First-principles data

hybrid DFT (HSE06) gives Al3GaN4 (R3m, no. 160) (temperature: 300, grain: 20) a κL along c at 300 K (HSE06, phonon BTE) of 64.66 W/mK. r²SCAN+U gives VO2F (Cmcm) a V/N of 13.8 Å^3/atom. DD-r²SCANH with spin-orbit coupling gives Ag2HgSiSe3S (Cm) a calculated bandgap of 1.30 eV. DFT (r2SCAN) predicts that GeHfO6Ti (P21/c, no. 14) has a V/N of 10.2 Å^3/atom.